Simulation summary

We ran GGA-PBEsol on perovskite CaTiO3 with 1 Si for Ti in 8 formula units (stress-free, space group P-1, pseudocubic axes a ≤ b ≤ c, single domain at 0 K and fixed strain) (remark: the same calculation in r2SCAN+rVV10 missed its lab check; r2SCAN+rVV10 overestimates undoped CaTiO3's permittivity) and found that its c-axis relative permittivity between −1 and +1 MV/cm is 139, its induced polarization along c at 1 MV/cm is 12.18 μC/cm2 and its energy storage density at 1 MV/cm along c is 4.80 J/cm³.

When ZnEt2 adsorbed on β-Si3N4(0001) with 6.0 OH and 6.0 NH per nm² (intact molecule, surface coverage 0.67 nm^-2) is calculated with RPBE-D3//r2SCAN+rVV10 (remark: not checked against measurements; the surface is metastable, as it has a lower form), the ΔE_ads (negative means binding) is -0.51 eV.